Relaxed structures from a DFT study of interstitial O near the interface of SiO2 on the polar faces of Al0.25Ga0.75N

They can include metastable forms and reference structures, such as a clean host or a free molecule. Learned potentials proposed many of the starting structures, and made any amorphous part.

A periodic cell (Al20Ga59H6N75O74Si33), relaxed in r2SCAN:
267
Lattice="11.4786 0 0 -0.4415 11.4701 0 0.8757 -0.6175 24.9292" pbc="T T T"
N 2.299 8.843 0.444
N 8.501 7.164 0.491
N 4.63 11.061 0.588
N 9.409 4.151 0.684
N 6.243 4.887 0.743
N 3.298 5.714 0.73
N 0.165 6.443 0.709
N 5.427 7.928 0.694
N 1.884 0.402 0.848
N 1.039 3.389 0.848
N 10.761 9.562 0.844
N 7.79 10.329 0.842
N 10.379 1.126 0.922
N 7.229 1.9 0.862
N 4.137 2.69 0.943
Ga 10.296 7.709 1.234
Ga 4.099 9.298 1.217
Ga 3.747 0.843 1.305
Ga 11.159 4.695 1.341
Ga 8.034 5.398 1.254
Ga 1.924 7.031 1.271
Ga 7.228 8.514 1.303
Al 1.056 10.061 1.292
Ga 6.798 0.083 1.353
Al 0.6 1.648 1.448
Ga 9.019 2.387 1.402
Ga 2.791 3.969 1.429
Al 5.026 6.169 1.38
Al 9.49 10.852 1.439
Ga 5.912 3.165 1.497
N 8.041 5.449 3.245
N 10.281 7.723 3.215
N 4.113 9.227 3.223
N 1.108 9.985 3.205
N 6.781 0.089 3.304
N 3.731 0.855 3.282
N 0.634 1.644 3.315
N 8.981 2.405 3.348
N 11.177 4.691 3.287
N 5.014 6.219 3.282
N 1.98 7.016 3.259
N 7.167 8.486 3.256
N 9.452 10.795 3.312
N 5.916 3.206 3.41
N 2.815 3.998 3.362
Ga 1.956 0.331 3.88
Ga 10.332 1.126 3.929
Ga 4.129 2.654 3.946
Ga 1.038 3.435 3.947
Ga 9.398 4.21 3.927
Al 6.326 4.976 3.924
Al 3.269 5.75 3.911
Ga 0.171 6.483 3.877
Ga 8.521 7.223 3.894
Al 5.432 7.99 3.867
Al 2.39 8.762 3.887
Ga 10.788 9.502 3.868
Ga 7.668 10.274 3.918
Ga 4.579 11.022 3.919
Ga 7.217 1.875 3.969
N 1.946 0.344 5.826
N 6.332 4.977 5.821
N 3.24 5.762 5.815
N 8.531 7.249 5.85
N 5.423 8.031 5.783
N 2.413 8.743 5.815
N 10.784 9.516 5.818
N 10.327 1.118 5.865
N 7.199 1.843 5.905
N 4.123 2.654 5.886
N 1.003 3.448 5.879
N 9.45 4.218 5.876
N 0.195 6.456 5.853
N 7.63 10.312 5.876
N 4.607 11.012 5.887
Al 1.936 6.988 6.428
Ga 9.439 10.786 6.448
Al 6.774 0.092 6.487
Ga 3.709 0.846 6.48
Ga 0.624 1.627 6.475
Ga 8.988 2.401 6.46
Ga 5.905 3.191 6.495
Ga 2.79 3.964 6.459
Al 11.192 4.702 6.456
Ga 8.086 5.467 6.522
Ga 5.019 6.251 6.509
Ga 10.311 7.745 6.462
Ga 7.184 8.509 6.502
Al 4.151 9.259 6.458
Ga 1.066 10.035 6.461
N 11.194 4.676 8.341
N 1.94 6.969 8.332
N 6.772 0.114 8.383
N 3.684 0.894 8.434
N 0.66 1.585 8.419
N 8.985 2.389 8.382
N 2.822 3.926 8.396
N 10.286 7.772 8.412
N 4.189 9.236 8.376
N 1.079 10.1 8.433
N 9.447 10.775 8.385
N 5.874 3.233 8.452
N 8.042 5.448 8.477
N 5.069 6.251 8.509
N 7.144 8.483 8.47
Ga 2.394 8.764 8.932
Al 1.972 0.382 9.047
Ga 10.319 1.108 8.979
Ga 7.215 1.915 9.034
Al 4.126 2.681 8.953
Ga 1.043 3.4 9.038
Ga 9.427 4.171 9.021
Ga 3.283 5.691 9.045
Ga 0.131 6.47 8.952
Ga 7.667 10.286 9.005
Ga 4.571 11.052 9.034
Al 6.327 4.955 9.148
Ga 8.524 7.242 9.116
Ga 10.78 9.541 9.069
Al 5.433 8.012 9.164
N 4.093 2.731 10.79
N 10.313 1.126 10.884
N 9.444 4.109 10.93
N 0.167 6.496 10.879
N 2.373 8.699 10.882
N 7.705 10.292 10.922
N 2.006 0.403 11
N 7.261 1.922 10.992
N 1.007 3.32 10.982
N 3.212 5.73 11.033
N 4.55 11.034 11.012
N 6.32 4.933 11.117
N 8.548 7.24 11.062
N 10.826 9.582 11.068
Al 1.886 6.962 11.215
N 5.358 8.08 11.161
Ga 6.806 0.112 11.525
Ga 3.824 1.006 11.548
Ga 11.207 4.676 11.524
Ga 1.17 10.068 11.516
Ga 9.441 10.84 11.544
Al 0.565 1.556 11.56
Al 9.032 2.378 11.564
Ga 5.819 3.08 11.598
Ga 2.759 3.897 11.668
Ga 8.17 5.402 11.676
Ga 7.233 8.543 11.697
Al 3.97 9.354 11.682
Ga 4.979 6.218 11.827
Ga 10.343 7.744 11.752
O 5.004 1.928 13.05
O 2.84 9.781 13.138
O 11.749 0.995 13.186
H 2.808 3.788 13.19
O 6.969 -0.064 13.297
O 9.329 2.148 13.256
O 11.389 5.113 13.27
H 10.557 7.863 13.264
O 8.692 5.183 13.392
O 7.562 8.922 13.465
O 4.949 6.016 13.658
O 9.13 11.045 13.691
Si 10.325 1.097 13.95
Si 7.55 10.424 14.035
Si 10.086 5.199 14.202
O 3.198 7.654 14.61
Si 5.149 2.224 14.667
O 6.288 3.414 14.73
Si 3.123 9.262 14.691
Si 4.083 6.335 14.984
O 4.572 9.883 14.987
O 3.69 2.659 15.222
O 10.076 6.535 15.156
O 10.183 3.998 15.271
O 2.98 5.178 15.309
O 10.622 1.433 15.497
O 5.584 0.954 15.559
O 7.039 10.533 15.577
O 1.135 3.195 15.82
O 7.679 5.657 15.836
O 2.052 9.634 15.84
Si 2.674 3.705 15.923
Si 5.472 10.879 15.89
Si 7.036 4.139 15.992
Si 11.035 2.911 16.071
Si 8.921 6.683 16.258
O 4.96 6.633 16.36
O 8.719 8.3 16.504
O 11.063 9.632 16.52
O 8.067 3.076 16.624
O 5.85 4.319 17.088
Si 1.082 9.467 17.136
Si 9.635 9.417 17.263
O 5.065 10.517 17.407
O 2.964 3.766 17.498
O 8.911 10.852 17.475
O 10.492 2.953 17.614
Si 5.515 5.794 17.669
O 9.398 6.147 17.714
O 1.151 8.027 17.91
Si 8.901 2.94 18.009
O 1.473 10.639 18.209
O 6.857 6.3 18.472
O 8.498 1.553 18.719
Si 3.04 4.682 18.81
O 4.344 5.649 18.769
O 10.024 8.98 18.783
Si 8.716 -0.025 18.854
O 4.326 1.336 18.905
O 1.755 5.648 18.933
Si 8.352 5.754 18.889
O 8.444 4.135 19.017
Si 5.381 10.614 18.985
O 6.963 10.587 19.21
Si 1.339 7.165 19.288
O 5.503 0.697 19.491
Si 1.906 -0.391 19.783
O 4.751 9.335 19.772
O 2.025 1.211 20.032
O 3.129 3.608 20.007
O 9.69 -0.328 20.112
O 2.529 7.89 20.1
Si 3.441 2.032 20.154
O 11.504 6.995 20.245
Si 10.175 9.831 20.168
O 8.855 6.433 20.258
O 11.647 10.401 20.448
O 2.69 10.482 20.645
Si 3.457 9.059 20.718
Si 10.094 7.134 21.025
O 9.806 8.713 21.258
O 4.303 1.924 21.502
O 5.788 -0.282 22.07
O 3.697 8.631 22.267
Si 5.246 1.149 22.546
O 10.075 6.465 22.532
O 5.347 4.165 23.246
O 1.563 7.314 23.24
O 6.17 8.637 23.174
O 6.455 1.921 23.319
O 11.476 4.295 23.28
O 10.218 1.915 23.376
O 8.784 4.095 23.381
O 2.758 4.698 23.354
O 7.402 6.246 23.4
O 1.559 0.881 23.49
O 4.695 6.596 23.547
Si 2.709 8.38 23.547
Ga 6.024 10.379 23.529
O 8.216 -0.566 23.551
O 8.743 8.319 23.6
O 2.019 9.869 23.613
O 10.35 10.338 23.6
O 4.144 0.651 23.714
Ga 7.022 3.695 23.716
Ga 1.198 5.576 23.683
Si 8.958 6.733 23.679
Si 10.217 3.459 23.794
Si 6.159 7.232 23.846
Ga 11.293 0.583 23.868
Si 4.211 5.067 23.857
Si 2.732 -0.058 24.014
Si 8.875 9.855 23.994
H 8.07 1.251 24.766
H 1.946 2.765 24.751
H 11.582 9.037 24.751
H 5.095 2.112 24.857

A periodic cell (Al20Ga59H6N75O74Si33, charge +1, net moment 1 μB), relaxed in HSE06:
267
Lattice="11.4786 0 0 -0.4415 11.4701 0 0.8757 -0.6175 24.9292" pbc="T T T"
N 2.285 8.851 0.443
N 8.486 7.181 0.488
N 4.611 11.073 0.588
N 9.395 4.164 0.679
N 6.229 4.901 0.744
N 3.282 5.72 0.725
N 0.153 6.451 0.709
N 5.412 7.943 0.691
N 1.867 0.409 0.848
N 1.024 3.396 0.85
N 10.748 9.573 0.839
N 7.771 10.337 0.837
N 10.361 1.139 0.92
N 7.212 1.912 0.863
N 4.121 2.699 0.956
Ga 10.284 7.72 1.234
Ga 4.083 9.308 1.221
Ga 3.73 0.854 1.321
Ga 11.143 4.703 1.342
Ga 8.02 5.412 1.253
Ga 1.91 7.038 1.274
Ga 7.211 8.523 1.304
Al 1.04 10.067 1.298
Ga 6.783 0.096 1.357
Ga 9.001 2.401 1.402
Ga 2.775 3.979 1.435
Al 5.008 6.181 1.38
Al 9.475 10.862 1.434
Al 0.581 1.657 1.455
Ga 5.897 3.178 1.501
N 8.021 5.457 3.236
N 10.261 7.73 3.208
N 7.146 8.494 3.248
N 4.092 9.237 3.216
N 1.089 9.992 3.204
N 6.759 0.099 3.299
N 3.711 0.864 3.284
N 0.615 1.651 3.314
N 8.96 2.415 3.341
N 11.156 4.7 3.283
N 4.993 6.228 3.276
N 1.96 7.025 3.253
N 9.431 10.803 3.304
N 5.896 3.215 3.408
N 2.794 4.009 3.362
Ga 1.935 0.337 3.878
Ga 10.309 1.135 3.919
Ga 4.109 2.667 3.944
Ga 1.016 3.447 3.942
Ga 9.377 4.219 3.921
Al 6.306 4.985 3.919
Al 3.249 5.761 3.91
Ga 0.152 6.491 3.871
Ga 8.498 7.23 3.885
Al 5.41 7.998 3.861
Al 2.372 8.768 3.884
Ga 10.766 9.509 3.86
Ga 7.644 10.283 3.908
Ga 4.559 11.029 3.916
Ga 7.197 1.885 3.964
N 1.921 0.35 5.821
N 6.308 4.983 5.812
N 3.217 5.769 5.811
N 0.173 6.463 5.842
N 8.504 7.254 5.835
N 5.399 8.036 5.772
N 2.389 8.75 5.809
N 10.758 9.522 5.807
N 10.301 1.127 5.85
N 7.174 1.851 5.896
N 4.099 2.662 5.879
N 0.98 3.457 5.87
N 9.425 4.226 5.865
N 7.603 10.318 5.861
N 4.581 11.017 5.877
Ga 8.963 2.41 6.447
Ga 2.767 3.971 6.449
Al 11.167 4.708 6.443
Al 1.913 6.994 6.42
Ga 10.284 7.747 6.441
Al 4.128 9.263 6.445
Ga 1.041 10.041 6.446
Ga 9.409 10.796 6.425
Al 6.749 0.099 6.471
Ga 3.686 0.855 6.466
Ga 0.597 1.637 6.455
Ga 5.88 3.198 6.485
Ga 8.061 5.473 6.508
Ga 4.996 6.258 6.498
Ga 7.159 8.515 6.485
N 11.165 4.682 8.327
N 1.915 6.977 8.328
N 6.741 0.12 8.365
N 3.658 0.9 8.418
N 0.627 1.597 8.396
N 8.956 2.397 8.367
N 5.847 3.236 8.441
N 2.797 3.933 8.385
N 10.252 7.767 8.384
N 7.119 8.487 8.45
N 4.163 9.239 8.361
N 1.046 10.103 8.423
N 9.408 10.787 8.358
N 8.013 5.449 8.46
N 5.044 6.253 8.493
Al 4.099 2.688 8.937
Ga 0.101 6.474 8.929
Ga 2.374 8.771 8.913
Al 1.939 0.398 9.002
Ga 10.289 1.116 8.951
Ga 7.188 1.918 9.015
Ga 1.017 3.41 9.016
Ga 9.397 4.177 9.003
Ga 3.261 5.696 9.03
Ga 10.726 9.539 9.013
Ga 7.631 10.292 8.979
Ga 4.545 11.053 9.009
Al 6.301 4.958 9.135
Ga 8.492 7.239 9.094
Al 5.411 8.012 9.145
N 4.063 2.728 10.779
N 10.283 1.132 10.856
N 9.417 4.116 10.913
N 0.14 6.502 10.854
N 2.337 8.722 10.881
N 7.664 10.297 10.896
N 1.964 0.411 10.957
N 7.233 1.919 10.973
N 0.98 3.332 10.959
N 3.183 5.741 11.016
N 8.517 7.232 11.038
N 10.755 9.576 11.003
N 4.519 11.034 10.983
N 6.292 4.931 11.107
N 5.338 8.075 11.134
Al 1.856 6.973 11.181
Ga 1.076 10.075 11.342
Ga 6.768 0.114 11.505
Ga 3.784 0.992 11.484
Al 0.531 1.572 11.521
Al 9.004 2.383 11.533
Ga 11.18 4.685 11.501
Ga 9.397 10.849 11.496
Ga 5.794 3.078 11.575
Ga 2.729 3.904 11.647
Ga 8.143 5.4 11.667
Ga 10.307 7.742 11.717
Ga 7.209 8.541 11.662
Al 3.964 9.347 11.675
Ga 4.952 6.221 11.805
O 5.016 1.951 13.041
O 11.73 1.027 13.152
O 9.299 2.158 13.227
H 2.786 3.791 13.175
O 11.357 5.122 13.248
H 10.54 7.876 13.231
O 3.038 9.685 13.194
O 6.918 -0.116 13.277
O 8.671 5.183 13.387
O 7.576 8.913 13.427
O 4.91 6.037 13.642
O 9.113 11.062 13.624
Si 10.305 1.111 13.903
Si 7.556 10.413 13.981
Si 10.066 5.198 14.188
Si 5.154 2.198 14.653
Si 3.183 9.201 14.741
O 6.276 3.394 14.784
O 3.176 7.598 14.774
Si 4.097 6.288 15.006
O 3.692 2.586 15.239
O 10.05 6.529 15.151
O 4.617 9.773 15.18
O 10.2 4.003 15.268
O 3.021 5.108 15.339
O 5.59 0.915 15.539
O 10.602 1.429 15.457
O 7.1 10.536 15.541
O 1.143 3.155 15.827
O 2.035 9.643 15.805
Si 2.683 3.642 15.922
O 7.684 5.612 15.879
Si 5.547 10.867 15.88
Si 11.036 2.892 16.044
Si 7.05 4.095 16.031
Si 8.919 6.656 16.272
O 5.018 6.546 16.362
O 8.709 8.27 16.542
O 11.033 9.647 16.519
O 8.095 3.033 16.644
Si 1.066 9.468 17.087
O 5.899 4.251 17.172
Si 9.621 9.397 17.279
O 2.98 3.689 17.512
O 5.243 10.608 17.465
O 8.848 10.804 17.529
O 10.519 2.918 17.602
Si 5.551 5.743 17.686
O 9.411 6.131 17.724
O 1.138 8.046 17.896
Si 8.941 2.93 18.018
O 1.47 10.652 18.157
O 6.87 6.27 18.509
O 8.528 1.556 18.761
Si 3.029 4.687 18.76
O 4.345 5.622 18.757
O 10.052 8.982 18.792
Si 8.772 -0.01 18.916
O 1.739 5.638 18.851
Si 8.377 5.736 18.904
O 4.419 1.253 18.99
O 8.486 4.12 19.028
Si 5.489 10.463 19.012
Si 1.328 7.15 19.246
O 6.995 10.681 19.405
O 5.298 0.553 19.643
Si 1.944 -0.448 19.733
O 4.821 9.236 19.788
O 2.117 1.165 19.987
O 3.108 3.642 20.007
O 2.558 7.833 20.041
O 9.785 -0.316 20.13
O 11.524 6.975 20.237
Si 10.229 9.815 20.176
Si 3.389 2.11 20.266
O 8.879 6.428 20.262
O 11.712 10.371 20.445
O 2.766 10.425 20.525
Si 3.47 8.977 20.698
Si 10.116 7.121 21.034
O 9.854 8.705 21.26
O 4.337 1.97 21.515
O 5.759 -0.247 22.108
O 3.674 8.594 22.244
O 10.072 6.475 22.542
Si 5.244 1.18 22.613
O 5.341 4.189 23.234
O 1.556 7.324 23.248
O 6.138 8.644 23.166
O 6.45 1.957 23.345
O 11.47 4.307 23.277
O 2.756 4.712 23.34
O 10.216 1.937 23.366
O 8.779 4.117 23.382
O 7.389 6.261 23.401
O 8.201 -0.564 23.545
O 1.54 0.868 23.477
Ga 6.016 10.379 23.549
O 4.682 6.609 23.555
O 8.722 8.331 23.584
Si 2.707 8.378 23.558
O 2.064 9.886 23.588
O 10.329 10.352 23.607
O 4.104 0.712 23.722
Ga 7.017 3.745 23.731
Ga 1.195 5.582 23.692
Si 8.946 6.747 23.682
Si 10.209 3.477 23.794
Ga 11.271 0.596 23.875
Si 4.202 5.081 23.86
Si 6.147 7.244 23.85
Si 2.715 -0.047 24.027
Si 8.86 9.861 23.998
H 11.568 9.052 24.749
H 8.051 1.265 24.769
H 1.93 2.766 24.756
H 5.077 2.126 24.874

A periodic cell (Al20Ga59H6N75O74Si33), relaxed in HSE06:
267
Lattice="11.4786 0 0 -0.4415 11.4701 0 0.8757 -0.6175 24.9292" pbc="T T T"
N 8.494 7.18 0.488
N 2.294 8.837 0.456
N 4.615 11.069 0.593
N 9.401 4.157 0.695
N 3.291 5.714 0.74
N 0.159 6.442 0.724
N 5.421 7.933 0.703
N 6.237 4.891 0.752
N 10.758 9.568 0.849
N 1.887 0.415 0.859
N 10.369 1.135 0.936
N 7.222 1.904 0.875
N 1.033 3.392 0.859
N 7.778 10.322 0.85
N 4.133 2.691 0.957
Ga 10.293 7.715 1.236
Ga 4.091 9.302 1.219
Ga 3.743 0.848 1.326
Ga 11.153 4.696 1.35
Ga 8.027 5.409 1.253
Ga 1.918 7.031 1.279
Ga 7.219 8.512 1.311
Al 1.054 10.068 1.289
Ga 6.787 0.085 1.354
Ga 9.01 2.393 1.413
Ga 2.787 3.969 1.436
Al 5.018 6.172 1.384
Al 9.483 10.856 1.436
Al 0.593 1.652 1.457
Ga 5.907 3.17 1.505
N 8.036 5.451 3.243
N 10.275 7.722 3.216
N 4.107 9.229 3.223
N 1.104 9.986 3.204
N 6.774 0.089 3.305
N 3.727 0.856 3.294
N 0.629 1.643 3.321
N 11.17 4.69 3.294
N 5.008 6.219 3.284
N 1.973 7.015 3.264
N 7.161 8.485 3.259
N 9.445 10.795 3.31
N 8.974 2.407 3.355
N 5.91 3.206 3.416
N 2.809 3.998 3.368
Ga 1.951 0.33 3.88
Ga 10.326 1.125 3.926
Ga 1.032 3.436 3.948
Ga 9.391 4.211 3.927
Al 6.322 4.977 3.922
Al 3.264 5.75 3.913
Ga 0.165 6.483 3.876
Ga 8.514 7.223 3.894
Al 5.425 7.989 3.865
Al 2.386 8.761 3.885
Ga 10.783 9.502 3.86
Ga 7.661 10.275 3.914
Ga 4.575 11.02 3.921
Ga 7.211 1.874 3.97
Ga 4.124 2.657 3.951
N 1.942 0.341 5.825
N 6.328 4.973 5.818
N 3.237 5.756 5.815
N 8.527 7.246 5.847
N 5.419 8.026 5.777
N 2.408 8.74 5.812
N 10.779 9.513 5.809
N 10.323 1.114 5.861
N 7.194 1.84 5.905
N 4.118 2.65 5.889
N 0.999 3.444 5.879
N 9.444 4.215 5.874
N 0.19 6.452 5.85
N 7.626 10.31 5.872
N 4.601 11.009 5.885
Al 1.932 6.982 6.42
Al 4.148 9.254 6.448
Ga 9.436 10.782 6.441
Al 6.769 0.088 6.481
Ga 3.703 0.842 6.478
Ga 0.62 1.623 6.47
Ga 8.985 2.397 6.455
Ga 5.9 3.188 6.49
Ga 2.785 3.958 6.457
Al 11.187 4.697 6.451
Ga 8.082 5.463 6.515
Ga 5.016 6.248 6.5
Ga 10.307 7.743 6.454
Ga 7.179 8.507 6.492
Ga 1.06 10.033 6.452
N 11.189 4.666 8.334
N 1.937 6.96 8.324
N 6.766 0.108 8.377
N 3.679 0.885 8.432
N 0.656 1.578 8.413
N 8.983 2.382 8.375
N 5.87 3.227 8.445
N 2.819 3.917 8.392
N 10.283 7.768 8.4
N 4.186 9.23 8.361
N 1.074 10.093 8.418
N 9.447 10.768 8.376
N 8.038 5.439 8.468
N 5.068 6.244 8.495
N 7.141 8.478 8.456
Al 4.124 2.674 8.947
Ga 0.124 6.461 8.933
Ga 2.39 8.759 8.907
Al 1.964 0.37 9.04
Ga 10.317 1.101 8.968
Ga 7.213 1.909 9.021
Ga 1.04 3.392 9.031
Ga 9.422 4.163 9.013
Ga 3.284 5.682 9.027
Ga 7.666 10.281 8.987
Ga 4.567 11.04 9.02
Al 6.324 4.948 9.141
Ga 8.521 7.233 9.096
Al 5.43 8.005 9.146
Ga 10.781 9.535 9.062
N 4.095 2.719 10.787
N 2.369 8.687 10.845
N 10.312 1.116 10.871
N 9.441 4.102 10.922
N 0.164 6.485 10.857
N 7.706 10.288 10.9
N 2.001 0.386 10.992
N 7.26 1.912 10.974
N 1.002 3.314 10.975
N 3.21 5.721 11.011
N 8.546 7.229 11.036
N 4.54 11.019 11.006
N 6.316 4.924 11.109
N 5.354 8.073 11.138
N 10.831 9.574 11.06
Al 1.883 6.952 11.165
Ga 6.803 0.104 11.501
Ga 3.812 0.991 11.507
Al 0.561 1.547 11.544
Al 9.031 2.368 11.545
Ga 11.203 4.672 11.518
Ga 1.178 10.047 11.528
Ga 9.443 10.831 11.528
Ga 5.823 3.069 11.592
Ga 2.756 3.891 11.652
Ga 8.168 5.398 11.664
Ga 10.34 7.734 11.73
Ga 7.233 8.534 11.657
Al 3.955 9.331 11.655
Ga 4.974 6.214 11.803
O 5.056 1.955 13.056
O 2.747 9.711 13.108
O 11.745 0.995 13.172
O 9.327 2.144 13.236
H 2.815 3.786 13.178
H 10.556 7.846 13.247
O 6.967 -0.089 13.268
O 11.371 5.14 13.256
O 8.688 5.217 13.383
O 7.593 8.91 13.412
O 4.934 6.063 13.634
O 9.129 11.05 13.669
Si 10.324 1.102 13.935
Si 7.56 10.403 13.986
Si 10.076 5.22 14.196
Si 5.19 2.202 14.679
O 3.182 7.649 14.684
Si 3.033 9.248 14.685
O 6.343 3.367 14.813
O 4.47 9.925 14.92
Si 4.1 6.336 14.985
O 3.723 2.635 15.21
O 10.188 4 15.244
O 10.066 6.541 15.17
O 3.023 5.156 15.298
O 10.627 1.451 15.481
O 7.019 10.462 15.513
O 5.601 0.914 15.566
O 1.163 3.197 15.773
O 1.919 9.618 15.8
Si 5.462 10.821 15.828
Si 2.706 3.684 15.9
O 7.717 5.601 15.887
Si 11.064 2.931 16.041
Si 7.079 4.089 16.076
O 5.016 6.599 16.338
Si 8.925 6.669 16.288
O 8.671 8.275 16.539
O 10.932 9.721 16.608
O 8.111 3.044 16.741
Si 0.982 9.495 17.136
O 5.887 4.295 17.155
Si 9.509 9.418 17.345
O 5.116 10.347 17.328
O 3 3.735 17.474
O 10.579 3.017 17.598
O 8.633 10.756 17.636
Si 5.541 5.786 17.672
O 9.422 6.167 17.745
O 1.07 8.057 17.915
Si 9.019 2.976 18.085
O 1.447 10.652 18.184
O 6.873 6.292 18.497
O 4.329 5.674 18.727
O 4.471 1.617 18.837
Si 3.036 4.695 18.753
O 1.716 5.615 18.768
O 9.951 8.964 18.839
O 8.761 1.603 18.871
Si 8.381 5.787 18.926
Si 5.102 10.626 18.907
Si 8.519 0.027 18.983
O 8.543 4.177 19.081
O 4.357 0.238 19.249
Si 1.303 7.104 19.223
O 6.971 -0.254 19.269
Si 1.833 -0.346 19.75
O 4.604 9.347 19.772
O 2.144 1.219 20.035
O 3.136 3.676 19.998
Si 3.504 2.113 20.118
O 2.54 7.713 20.054
O 11.507 6.88 20.214
Si 10.071 9.871 20.189
O 11.362 10.815 20.242
O 8.846 6.531 20.276
O 8.824 10.877 20.274
Si 3.318 8.963 20.707
O 2.315 10.221 20.717
Si 10.143 7.137 21.036
O 10.047 8.728 21.314
O 4.395 1.977 21.449
O 5.752 -0.25 22.09
O 3.642 8.567 22.247
O 10.069 6.463 22.538
Si 5.24 1.191 22.56
O 6.134 8.647 23.193
O 6.45 1.94 23.345
O 5.345 4.182 23.254
O 11.47 4.3 23.298
O 1.525 7.33 23.287
O 10.207 1.928 23.39
O 8.779 4.111 23.401
O 2.756 4.715 23.366
O 7.393 6.261 23.407
O 1.539 0.874 23.515
Ga 6.008 10.393 23.526
O 8.197 -0.564 23.579
O 4.689 6.603 23.57
O 8.727 8.332 23.573
Si 2.697 8.372 23.564
O 2.06 9.88 23.645
O 10.33 10.35 23.642
O 4.106 0.723 23.7
Ga 7.018 3.712 23.728
Ga 1.193 5.578 23.698
Si 8.95 6.746 23.675
Si 10.209 3.47 23.807
Ga 11.275 0.593 23.884
Si 4.208 5.076 23.87
Si 6.151 7.241 23.858
Si 2.73 -0.04 24.028
Si 8.857 9.856 24.01
H 8.062 1.256 24.78
H 1.938 2.76 24.766
H 11.578 9.045 24.758
H 5.09 2.104 24.873
